Si2BP (I2_12_12_1, #24), light: 520, lifetime: 1, gap: HSE06, bands: semilocal; AMSET (on r²SCAN's bands); mobility of electrons in the cell: 2374.5 cm²/(V s); mobility of holes in the cell: 3117.6 cm²/(V s)
chalcopyrite-type CuPN2; AMSET (on r²SCAN's bands); mobility of electrons in the cell: 671.5 cm²/(V s); mobility of holes in the cell: 24.1 cm²/(V s)